DFT results

crystal; case; functional; remark; shortest Cl_ads–Zr_surf bond distance [Å]
SiH2Cl2 adsorbed on bare ZrN(100); coverage 0.73 per nm², intact; rev-vdW-DF2; at best metastable, as a reacted form is lower in r2SCAN+rVV10; 2.69